Formula; System; Method; Remark; Result
Si–Br bond rupture by F⁻(aq) in the post-halogen-etch silicon model cluster SiH(SiH3)2–Br; extra explicit waters: 3, etchant: 1 M, mechanism: associative; LC-ωPBE-D3(BJ)/SMD//B3LYP-D4; "this method missed its lab check; the change with temperature is unreliable; rough, as its top isn't a saddle"; log10 k (Eyring, per bond, k in s⁻¹, 80 °C, 1 M etchant) 6.3
Si–C bond-breaking reaction of Si(OH)3-CH2SiH3 (a cluster modeling SiC or SiCO) with HF2⁻ in water; extra explicit waters: 2, etchant: 1 M, mechanism: associative; DLPNO-CCSD(T)/CBS//B3LYP-D4 plus ωB97M-V/SMD solvation; "this method missed its lab check; the change with temperature is unreliable"; log10 k (Eyring, per bond, k in s⁻¹, 80 °C, 1 M etchant) -10.2
cleavage of the Si–O bond by H2SO4 in water for the Si(OH)3-OSi(OH)3 cluster model of SiO2; microsolvated by 3 additional H2O, c(preassociated etchant) = 1 mol/L, associative path; LC-ωPBE-D3(BJ)/SMD//B3LYP-D4; "this method missed its lab check; the change with temperature is unreliable"; "log10 of the pseudo-first-order Eyring rate constant per bond in s⁻¹ at 80 °C and 1 mol/L preassociated etchant 1.8; log10 of the pseudo-first-order Eyring rate constant per bond in s⁻¹ at 160 °C and 1 mol/L preassociated etchant 1.8"
the aqueous oxidation of the Si-H bond of Si(OH)-H on an edge of a ten-atom cage cut from silicon and capped with H, as on a (100) face (a cluster model of silicon) by HO2⁻; 3 further explicit waters, etchant at 1 mol/L, multistep oxidation; ωB97M-V/C-PCM//B3LYP-D4; "this method missed its lab check; the change with temperature is unreliable; probably too high, as this functional overestimates saddles with a long O-O bond"; log10 k (Eyring, per bond, k in s⁻¹, 80 °C, 1 M etchant) 3.7
cleavage of the Si–N bond by HF in water for the Si(CH3)2(NH2)-NHSiH3 cluster model of SiCN; extra explicit waters: 3, etchant: 1 M, mechanism: associative; PBE0-D3(BJ)/SMD//B3LYP-D4; "this method missed its lab check; the change with temperature is unreliable; probably overstates the barrier, as another protonated group would leave first; ωB97M-V's Si-N barriers are far below those from measured etch rates"; log10 k (Eyring, per bond, k in s⁻¹, 80 °C, 1 M etchant) 5.4
cleavage of the In–N bond by H3PO4 in water for the InCl2(H2O)-NH2 cluster model of InN; 3 added explicit waters, c(etchant) = 1 mol/L, via initial addition of the new group to the metal; r2SCAN-D4/SMD//B3LYP-D4; "this method missed its lab check; the change with temperature is unreliable; the metal has fewer neighbors than in many solids, so may react far more easily than its film; the metal may hold too few waters; ωB97M-V's barriers on metals are below measured ones"; "log10 k (Eyring, per bond, k in s⁻¹, 80 °C, 1 M etchant) 3.0; log10 k (Eyring, per bond, k in s⁻¹, 160 °C, 1 M etchant) 4.8"
the aqueous cleavage of the Si-Si bond of Si(SiH3)(OH)2-SiH3 (a cluster model of silicon) by water (helped by F⁻); 3 further explicit waters, etchant at 1 mol/L, associative path; DLPNO-CCSD(T)/CBS//B3LYP-D4 plus ωB97M-V/SMD solvation; "this method missed its lab check; the change with temperature is unreliable"; log10 k (Eyring, per bond, k in s⁻¹, 80 °C, 1 M etchant) -0.3
Si–N bond cleavage in Si(OH)3-NHSiH3 (a silicon nitride cluster model) by HF2⁻ with NH4⁺ in aqueous solution; microsolvated by 3 additional H2O, c(preassociated etchant) = 1 mol/L, associative path; ωB97M-V/C-PCM//B3LYP-D4; "this method missed its lab check; the change with temperature is unreliable; ωB97M-V's Si-N barriers are far below those from measured etch rates"; log10 of the pseudo-first-order Eyring rate constant per bond in s⁻¹ at 80 °C and 1 mol/L preassociated etchant 3.3
aq. HO2⁻ oxidation of SiH2(OH)-GeH3 (Si-Ge bond, cluster model for SiGe); 3 additional explicit water molecules, 1 M etchant, stepwise oxidation; PBE0-D3(BJ)/SMD//B3LYP-D4; "this method missed its lab check; the change with temperature is unreliable; ωB97M-V's barriers for Ge and SiGe are far above those from measured etch rates"; log10 k (Eyring, per bond, k in s⁻¹, 80 °C, 1 M etchant) 6.6
aqueous-phase Si–Ge bond scission in the SiGe cluster model SiH2(GeH3)-GeH3 by HF in the presence of acetic acid; microsolvated by 3 additional H2O, c(preassociated etchant) = 1 mol/L, associative path; ωB97M-V/C-PCM//B3LYP-D4; "this method missed its lab check; the change with temperature is unreliable; ωB97M-V's barriers for Ge and SiGe are far above those from measured etch rates"; log10 of the pseudo-first-order Eyring rate constant per bond in s⁻¹ at 80 °C and 1 mol/L preassociated etchant -4.5
HF-facilitated reaction of water with Si(OH)F2-F that breaks the Si–F bond in aqueous solution; extra explicit waters: 3, etchant: 1 M, mechanism: associative; DLPNO-CCSD(T)/CBS//B3LYP-D4 plus ωB97M-V/SMD solvation; "this method missed its lab check; the change with temperature is unreliable"; log10 k (Eyring, per bond, k in s⁻¹, 80 °C, 1 M etchant) 1.9
aqueous cleavage of the Si-N bond of Si(SiH3)(NH2)2-NHSiH3 (a cluster model of silicon-rich nitride) by acid hydrolysis with H3O⁺; extra explicit waters: 3, etchant: 1 M, mechanism: associative; ωB97M-V/C-PCM//B3LYP-D4; "this method missed its lab check; the change with temperature is unreliable; probably overstates the barrier, as another protonated group would leave first; ωB97M-V's Si-N barriers are far below those from measured etch rates"; "log10 k (Eyring, per bond, k in s⁻¹, 80 °C, 1 M etchant) 2.8; log10 k (Eyring, per bond, k in s⁻¹, 160 °C, 1 M etchant) 4.4"
aqueous Ga-As scission with OH⁻ as the etching species (Ga(OH)2(H2O)-AsH2 cluster for GaAs); 3 additional explicit water molecules, 1 M etchant, hydrolysis; ωB97M-V/C-PCM//B3LYP-D4; "this method missed its lab check; the change with temperature is unreliable; the metal has fewer neighbors than in many solids, so may react far more easily than its film; the metal may hold too few waters; ωB97M-V's barriers on metals are below measured ones"; log10 k (Eyring, per bond, k in s⁻¹, 80 °C, 1 M etchant) 1.2
the aqueous cleavage of the Si-H bond of Si(GeH3)(SiH3)(OH)-H (a cluster model of SiGe) by F⁻; 3 further explicit waters, etchant at 1 mol/L, associative path; PBE0-D3(BJ)/SMD//B3LYP-D4; "this method missed its lab check; the change with temperature is unreliable"; log10 k (Eyring, per bond, k in s⁻¹, 80 °C, 1 M etchant) -1.0
Si–C bond-breaking reaction of SiF3-CH(SiH3)2 (a cluster modeling SiC or SiCO) with OH⁻ in water; extra explicit waters: 3, etchant: 1 M, mechanism: associative; LC-ωPBE-D3(BJ)/SMD//B3LYP-D4; "this method missed its lab check; the change with temperature is unreliable"; log10 k (Eyring, per bond, k in s⁻¹, 80 °C, 1 M etchant) -7.6
Si–N bond cleavage in the silicon nitride cluster model Si(NH2)3-NHSiH3 by two HF molecules in aqueous solution; microsolvated by 3 additional H2O, c(preassociated etchant) = 1 mol/L, associative path; LC-ωPBE-D3(BJ)/SMD//B3LYP-D4; "this method missed its lab check; the change with temperature is unreliable; probably overstates the barrier, as another protonated group would leave first; ωB97M-V's Si-N barriers are far below those from measured etch rates"; log10 of the pseudo-first-order Eyring rate constant per bond in s⁻¹ at 80 °C and 1 mol/L preassociated etchant 5.3